According to HSE06 ΔSCF on r2SCAN+rVV10 geometries, a C atom (in a molecule with no bond to the surface; bonded to H, 2 C and Hf; one of 10 alike) of intact adsorbed HfCp2Cl2 on low-cristobalite SiO$_{2}$ (101) facet terminated by single silanols at 4.9/nm² (areal coverage of 0.61 per square nanometer) (remark: not checked against measurements) has a core-level C 1s binding-energy shift (relative to C bonded to H, 2 C and Hf in gaseous HfCp2Cl2) of -0.03 eV. According to PBEsol ΔSCF on r2SCAN+rVV10 geometries, a C atom (bonded to H and 3 F) of intact adsorbed CHF3 on pristine ($\bar{1}$11) facet of m-HfO$_{2}$ (areal coverage of 0.76 per square nanometer) (remark: not checked against measurements; less sure, as electrons probably drifted into a level that the hole pulls down) has a C 1s core-electron binding energy shift (ΔCEBE) from C attached to H and 3 F in gaseous CHF$_{3}$ of -1.20 eV.